Simulation summary

Compound	Case	Theory	Remark	Result
SiHCl3* → SiHCl2* + Cl* on Si-terminated tetragonal MoSi2(112) with 8.1 Cl/nm² preadsorbed	cell cross-section 1.24 nm^2	harmonic transition-state theory on rev-vdW-DF2	this method missed its lab check on clean surfaces' barriers; the surface itself rearranges; the layer has a lower arrangement that the search missed; the layer rearranges into a higher form than its reference, and a lower one may exist; may include a further rebuilding of the surface	base-10 logarithm of the forward reaction rate constant in s⁻¹ at 200 °C -17.0; base-10 logarithm of the forward reaction rate constant in s⁻¹ at 300 °C -12.0; base-10 logarithm of the forward reaction rate constant in s⁻¹ at 400 °C -8.4
the reaction CH3CH2I* → C2H5* + I* on Ru(0001) precovered with 4.9 I per nm²	1.02 nm² cell	harmonic transition-state theory on optB88-vdW//rev-vdW-DF2	the same calculation in rev-vdW-DF2 missed its lab check on clean surfaces' barriers; further bonds break past the saddle	base-10 logarithm of the forward reaction rate constant in s⁻¹ at 200 °C 10.9; base-10 logarithm of the forward reaction rate constant in s⁻¹ at 300 °C 11.2; base-10 logarithm of the forward reaction rate constant in s⁻¹ at 400 °C 11.4; log10(k_rev/s⁻¹) at 300 °C, per site at unit coverages 6.4